Calculated properties

[DFT (r2SCAN)] Pd5GeSb in No. 123, (312) surface: surface energy = 1.31 J/m2